Computed values

- quartz (SiO$_{2}$) (P3$_{2}$21, No. 154), N-C pair (N$_{O}$–C$_{Si}$), charge -1, C1 symmetry, local vibrational mode: the highest of 4, shared by the defect's C and N: RPBE at r2SCAN's lattice (remark: its lab check passed, but had no case like this; the structure may be metastable in r2SCAN) harm. freq. 1423 cm^-1
- ZnInGaO$_{4}$ (R3m, No. 160), substitutional Mn impurity at the Ga site (Mn$_{Ga}$): DD-RSH-CAM (remark: this charge state isn't settled) minimum Mn–O interatomic distance in charge state +4 1.75 angstrom, off-center displacement of Mn (charge state +4) 0.00 angstrom, minimum Mn–O interatomic distance in charge state 0 1.90 angstrom, off-center displacement of Mn (charge state 0) 0.00 angstrom